ZrS (zirconium monosulfide) (space group P4/nmm); HSEsol; density of electronic states g(E) within roughly 0.4 eV on either side of the Fermi level 0.471 states/eV per atom
Cr3Pd (space group Pm-3n); PBEsol; density of electronic states g(E) within roughly 0.4 eV on either side of the Fermi level 1.332 states/eV per atom; Hill shear modulus 71.17 GPa; Hill-averaged Young's modulus 195.7 GPa; single-crystal elastic constant C11 437.9 GPa; single-crystal elastic constant C12 171.7 GPa; single-crystal elastic constant C44 45.52 GPa
TiCuSb (space group I4/mmm), neutral copper vacancy, 30-atom cell; r2SCAN+SOC; density of electronic states g(E) within roughly 0.4 eV on either side of the Fermi level 0.591 states/eV per atom
NiAl7 (space group Fm-3m), copper-for-nickel substitution, 1 in 4; PBEsol; density of electronic states g(E) within roughly 0.4 eV on either side of the Fermi level 0.412 states/eV per atom
Au3Sb2 (space group Ibam), phosphorus-for-antimony substitution, 12.5% P; HSE06; density of electronic states g(E) within roughly 0.4 eV on either side of the Fermi level 0.341 states/eV per atom
Ca5Cu2In (space group Fmmm); HSE12s; density of electronic states g(E) within roughly 0.4 eV on either side of the Fermi level 0.528 states/eV per atom
MAX-phase V2GaC, gold-for-gallium substitution, 1 in 8; r²SCAN; density of electronic states g(E) within roughly 0.4 eV on either side of the Fermi level 0.573 states/eV per atom
K2BaPtO4 (space group I-4m2), Sb substituting for Pt, 1 in 4; PBEsol; density of electronic states g(E) within roughly 0.4 eV on either side of the Fermi level 0.709 states/eV per atom
NbMo11Al4 (space group I-42m), neutral Mo vacancy (site 1 of 3), 32-atom cell; PBEsol; density of electronic states g(E) within roughly 0.4 eV on either side of the Fermi level 0.578 states/eV per atom
TiCu2Al (space group Fm-3m), Mn substituting for Ti, 1 in 8; PBEsol; density of electronic states g(E) within roughly 0.4 eV on either side of the Fermi level 0.425 states/eV per atom; electron spin polarization in an energy window around EF 8.67 %; total spin magnetic moment of the cell 4.459 μB; highest spin moment of any atom 3.542 μB
V3RuCN (space group C2); MVS (remark: doubtful: the average over energy may be far from the value at the Fermi level itself, and can even change the other way); density of electronic states g(E) within roughly 0.4 eV on either side of the Fermi level 0.650 states/eV per atom
HfFe5B2 (space group Immm), chlorine-for-boron substitution, 25% Cl; r²SCAN; density of electronic states g(E) within roughly 0.4 eV on either side of the Fermi level 0.501 states/eV per atom; electron spin polarization in an energy window around EF -10.97 %; total spin magnetic moment of the cell 24.27 μB; highest spin moment of any atom 2.737 μB
Ti2VMo5N4 (space group Pmm2), neutral Ti vacancy (site 1 of 2), 24-atom cell; HSE06; density of electronic states g(E) within roughly 0.4 eV on either side of the Fermi level 0.403 states/eV per atom
TiNb2Mo5 (space group I4/mmm); BEEF-vdW; density of electronic states g(E) within roughly 0.4 eV on either side of the Fermi level 0.802 states/eV per atom
YAu3 (space group Pmmn), gallium-for-gold substitution (site 1 of 2), 1 in 24; PBEsol; density of electronic states g(E) within roughly 0.4 eV on either side of the Fermi level 0.357 states/eV per atom
Rh4NiSi2 (space group R-3m), neutral rhodium vacancy (5-fold site), 28-atom cell; MN12-L; density of electronic states g(E) within roughly 0.4 eV on either side of the Fermi level 0.622 states/eV per atom
Be17Ta2 (space group R-3m); r²SCAN; density of electronic states g(E) within roughly 0.4 eV on either side of the Fermi level 0.165 states/eV per atom
SrAu4As2 (space group P42/mnm); r²SCAN; density of electronic states g(E) within roughly 0.4 eV on either side of the Fermi level 0.255 states/eV per atom
Nb3Al5 (space group P4/mmm), iron-for-aluminum substitution (next to 6 Al and 6 Nb), 1 in 20; MS-PBEl; density of electronic states g(E) within roughly 0.4 eV on either side of the Fermi level 0.426 states/eV per atom; electron spin polarization in an energy window around EF -7.30 %; highest spin moment of any atom 2.424 μB
Zr5TiBSb2 (space group Amm2); vdW-DF-C09; density of electronic states g(E) within roughly 0.4 eV on either side of the Fermi level 0.532 states/eV per atom
Hf5Ru6Sn (space group Immm), neutral hafnium vacancy (site 3 of 3), 24-atom cell; HSE06; density of electronic states g(E) within roughly 0.4 eV on either side of the Fermi level 0.373 states/eV per atom
La3Pt7Ag2 (space group C2/m), gold-for-silver substitution, 1 in 6; HSE06; density of electronic states g(E) within roughly 0.4 eV on either side of the Fermi level 0.427 states/eV per atom
Au6Cu7 (space group R-3m); r2SCAN+SOC; density of electronic states g(E) within roughly 0.4 eV on either side of the Fermi level 0.309 states/eV per atom
Ni4AuIn (space group F-43m), Sn substituting for Au, 1 in 4; rVV10 (remark: not the ground state; doubtful); density of electronic states g(E) within roughly 0.4 eV on either side of the Fermi level 1.193 states/eV per atom